According to rev-vdW-DF2, GaBrF (P-1) has a volume of 21.7 Å³/atom.

According to DFT-PBEsol, orthorhombic Hf4TiTa (Amm2, orthorhombic) has a density of states within about 0.2 eV of the Fermi level of 1.669 states/eV per atom.

At the DFT (r2SCAN) level, BaIr2In9 (P6/mmm) shows a density of states within about 0.4 eV of the Fermi level of 0.208 states/eV per atom.

At the MACE-MPA-0 (machine-learned potential) level, Zr5Se4 (I4/m) shows a formation energy of -1.17 eV/atom.

At the PET-OMat-S (machine-learned potential) level, tetragonal Ta8Pb (I4/mmm, tetragonal) shows a shear modulus (Hill average) of 51.06 GPa, a Young's modulus (Hill average) of 138.6 GPa, an elastic constant C11 of 195.2 GPa, an elastic constant C12 of 151.2 GPa, an elastic constant C13 of 137.8 GPa and an elastic constant C33 of 215.1 GPa.

At the GFN1-xTB (tight binding) level, orthorhombic ordered Zr0.25Ti1.75N (Amm2, orthorhombic) (+0.8% [100] uniaxial strain) shows an energy relative to the unstrained cell of 0.648 meV/atom and a uniaxial stress, positive in tension of 1.618 GPa.

At the rVV10 level, triclinic C10H4O2S4 (P-1, triclinic) shows a formation energy of -0.18 eV/atom.

According to BLYP, rhombohedral MgPb3S3Se (R3m, rhombohedral) has a formation energy of -0.84 eV/atom.

According to PET-OMAD-S+D3(BJ) (machine-learned potential), LaH2Br (R-3m) (on the lattice of LaH2I) has an elastic constant C11 of 97.81 GPa, an elastic constant C12 of 56.11 GPa, an elastic constant C13 of -10.37 GPa, an elastic constant C33 of -19.87 GPa and an elastic constant C44 of -6.60 GPa.

According to DFT (r2SCAN), MoCo4Al5 (P4/mmm) has a density of 6.462 g/cm³, a mean distance to the nearest neighbour of 2.466 Å, a lattice constant a of 2.818 Å, a lattice constant c of 15.10 Å and a mean distance from the Mo site to its 12 nearest neighbours of 2.783 Å.

According to DFT (r2SCAN), CoPt6In (P4/mmm) (remark: not the ground state) has a formation energy of -0.27 eV/atom.

At the mBEEF level, tetragonal Mg5Pd4Pt (P4/mmm, tetragonal) (+3.38% shear deformation between [100] and [001]) shows an energy relative to the unstrained cell of 4.441 meV/atom and a shear stress of 2.728 GPa.